{"compound": "lanthanum dibromide (LaBr2)", "system": "atomically thin sheet", "method": "DFT-PBEsol", "density of states within about 0.2 eV of the Fermi energy [states/eV per atom]": 1.494}
{"compound": "niobium sulfide (Nb5S8)", "system": "atomically thin sheet, biaxial in-plane strain ε = +1.6%", "method": "DFT-PBE", "density of states within about 0.2 eV of the Fermi energy [states/eV per atom]": 0.401, "energy relative to the unstrained structure [meV atom⁻¹]": 6.039, "mean in-plane stress (σxx + σyy)/2 (negative in compression) [N/m]": 4.278}
{"compound": "hcp titanium", "system": "biaxial ε∥ = +1.6%, (0001) plane", "method": "DFT-r2SCAN", "density of states within about 0.2 eV of the Fermi energy [states/eV per atom]": 0.843, "average vF [10⁵ m/s]": 3.370}
{"compound": "Ta-Nb-W-Al compound TaNb2W4Al", "space_group": "#123", "method": "SCAN", "density of states within about 0.2 eV of the Fermi energy [states/eV per atom]": 0.800}
{"compound": "Ag-Pd-Ni-Sn compound Ag4PdNiSn2", "space_group": "#6", "method": "DFT-PBE", "density of states within about 0.2 eV of the Fermi energy [states/eV per atom]": 0.431}
{"compound": "Co1 Ge1 Ni1 Si1", "space_group": "#4", "method": "DFT-r2SCAN", "density of states within about 0.2 eV of the Fermi energy [states/eV per atom]": 0.421}
{"compound": "hcp La", "space_group": "P63/mmc", "method": "DFT (LDA)", "density of states within about 0.2 eV of the Fermi energy [states/eV per atom]": 1.735, "average vF [10⁵ m/s]": 3.865}
{"compound": "Ti5C2N3", "space_group": "I4/mmm", "method": "DFT-PBE", "density of states within about 0.2 eV of the Fermi energy [states/eV per atom]": 0.354}
{"compound": "perovskite-type GdRh3B", "method": "DFT-PBE", "density of states within about 0.2 eV of the Fermi energy [states/eV per atom]": 0.684, "DOS spin polarization near EF [%]": 0.91, "largest atomic spin magnetic moment [Bohr magnetons]": 7.043}
{"compound": "Rh-Co compound RhCo3", "space_group": "#65", "system": "biaxial ε∥ = +1.6%, (010) plane", "method": "revPBE", "density of states within about 0.2 eV of the Fermi energy [states/eV per atom]": 1.289, "DOS spin polarization near EF [%]": -61.05, "largest atomic spin magnetic moment [Bohr magnetons]": 1.846}
{"compound": "Co4N", "space_group": "P-43m", "method": "DFT-PBE", "remark": "doubtful", "density of states within about 0.2 eV of the Fermi energy [states/eV per atom]": 1.174}
{"compound": "PtCu2", "space_group": "P-3m1", "method": "DFT (LDA)", "density of states within about 0.2 eV of the Fermi energy [states/eV per atom]": 0.354}
{"compound": "Co-Ru compound CoRu", "space_group": "#166", "system": "in the CoFe lattice", "method": "DFT (LDA)", "density of states within about 0.2 eV of the Fermi energy [states/eV per atom]": 0.938, "average vF [10⁵ m/s]": 5.673, "largest atomic spin magnetic moment [Bohr magnetons]": 0.000}
{"compound": "Mo1 Se3 Ta1 Te1", "system": "atomically thin sheet, biaxial in-plane strain ε = +1%", "method": "WC", "density of states within about 0.2 eV of the Fermi energy [states/eV per atom]": 0.540}
{"compound": "Ni-Ag-In compound Ni4Ag3In3", "space_group": "#10", "system": "biaxial ε∥ = +2.25%, (100) plane", "method": "DFT-PBE", "density of states within about 0.2 eV of the Fermi energy [states/eV per atom]": 0.634, "energy relative to the unstrained structure [meV atom⁻¹]": 8.613, "average in-plane stress (tensile positive) [GPa]": 3.448}
{"compound": "tetrataenite (NiFe)", "method": "DFT-PBEsol", "density of states within about 0.2 eV of the Fermi energy [states/eV per atom]": 0.635, "average vF [10⁵ m/s]": 4.596, "DOS spin polarization near EF [%]": -28.98, "Hill-averaged shear modulus GH [GPa]": 103.4, "polycrystalline Young's modulus (Hill) [GPa]": 265.8, "elastic constant C11 [GPa]": 390.0}